Calculated properties

MgPd3Au (space group C2/c)
functional: r²SCAN
mean interband ε2 from 800 to 2500 nm: 33

Ca₂Rh₂AsP (space group No. 26)
functional: r²SCAN
mean Bader charge (Ca): 1.43 e
mean Bader charge (Rh): -0.71 e
mean Bader charge (As): -0.97 e
mean Bader charge (P): -0.46 e

Mg₂AuGa₈ (space group No. 123)
functional: r²SCAN
interband ε2 (3 eV): 9.8
interband ε2 (5 eV): 2.2

LaCu₄Ge₂ (space group No. 65)
functional: r²SCAN
elastic constant (C11): 199 GPa
elastic constant (C12): 83.2 GPa
elastic constant (C13): 47.6 GPa
elastic constant (C22): 152 GPa
elastic constant (C23): 79.0 GPa
elastic constant (C33): 196 GPa

WMnPt14 (space group P4/mmm)
functional: r²SCAN
largest spin moment within a sphere: 4.07 μB

Sc₂Sn (space group No. 63)
functional: r²SCAN
formation energy: -0.6 eV/atom

RbTl₄Cl₅ (space group No. 71)
functional: r²SCAN+rVV10
nearest neighbours (Tl–Cl): 3.17 Å
nearest neighbours (Rb–Cl): 3.20 Å

Ta₆NbW₂ (space group No. 12)
functional: r²SCAN
plasma frequency: 5.85 eV
rms Fermi velocity: 4.81 ×10⁵ m/s
resistivity times mean free path: 7.33 ×10⁻¹⁶ Ω m²
lowest plasma frequency: 4.75 eV
highest plasma frequency: 7.29 eV
resistivity times mean free path along best axis: 4.70 ×10⁻¹⁶ Ω m²

BaPt2Ga2 (space group P4/nmm)
functional: r²SCAN
interband ε2 (0.5 eV): 72
interband ε2 (0.75 eV): 55
interband ε2 (1 eV): 33
interband ε2 (1.25 eV): 25
interband ε2 (1.5 eV): 20
interband ε2 (2 eV): 14

La₅Co₂Pd (space group No. 140)
functional: r²SCAN
calculated band gap: 0.0 eV

Co₂NiPd (space group No. 129)
functional: HSE
calculated band gap: 0.0 eV

In₂GaBi (space group No. 123)
functional: r²SCAN+rVV10
unscreened plasma energy of free electrons: 8.64 eV
least unscreened plasma energy over polarisations: 7.87 eV
lowest plasmon: 11.94 eV
plasmonic quality −ε1/ε2 at 633 nm: 1.4
sunlight absorbed by an opaque piece: 16 %
daylight through a 10 nm film: 13 %

LaPd₄Pt₂ (space group No. 139)
functional: r²SCAN
unscreened plasma energy of free electrons: 4.99 eV
least unscreened plasma energy over polarisations: 4.45 eV
lowest plasmon: 23.55 eV
plasmonic quality −ε1/ε2 at 633 nm: 0.13
sunlight absorbed by an opaque piece: 39 %
daylight through a 10 nm film: 26 %

Li₂Cu₂NpSe₄ (space group No. 12)
functional: r²SCAN
electron density of states mass: 9.4 m_e
effective density of conduction states at 300 K: 7.2e+20 per cm³
distance to the next conduction band of its spin: 0.01 eV
hole mass: 0.87 m_e
hole density of states mass: 1.6 m_e
effective density of valence states at 300 K: 5.3e+19 per cm³

C₃H₅KO₄ (space group No. 14)
functional: r²SCAN+rVV10
electrons per atom (filled shells, K 3p): 6.0
band centre from the valence band top (filled shells, K 3p): -11.04 eV
electrons per atom (filled shells, H 1s): 0.6
band centre from the valence band top (filled shells, H 1s): -5.33 eV
electrons per atom (filled shells, C 2p): 2.4
band centre from the valence band top (filled shells, C 2p): -5.15 eV

LaAu₄Sb (space group No. 216)
functional: r²SCAN
states at Fermi level with spin-orbit coupling: 0.18 per eV per atom

HfTeS (space group No. 12)
functional: r²SCAN+rVV10
nearest neighbours (Hf–S): 2.54 Å
nearest neighbours (Hf–Te): 2.87 Å

Cu2SeCl2 (space group C2/c)
functional: r²SCAN
mean Bader basin volume (Cu): 12.3 Å³
mean Bader basin volume (Se): 24.3 Å³
mean Bader basin volume (Cl): 24.0 Å³

Nb₅Rh₄Au (space group No. 123)
functional: r²SCAN
volume: 16 Å³/atom

ScZrP (space group No. 189)
functional: r²SCAN
interband ε2 (3 eV): 10
interband ε2 (5 eV): 10

TlAg3ZrTe4 (space group P-43m)
functional: HSE
calculated band gap: 2.2 eV

ScZr₃C₂S₂ (space group No. 156)
functional: r²SCAN
nearest neighbours (Zr–C): 2.32 Å
nearest neighbours (Sc–C): 2.34 Å
nearest neighbours (Sc–S): 2.67 Å
nearest neighbours (Zr–S): 2.68 Å

HfZrIrCu (space group No. 216)
functional: r²SCAN
bulk modulus: 172 GPa

Ra₃TiTa₂O₉ (space group No. 2)
functional: r²SCAN+U
energy above hull: 0.0 meV/atom
density: 9.46 g/cm³
formation energy with spin-orbit coupling: -3.250 eV/atom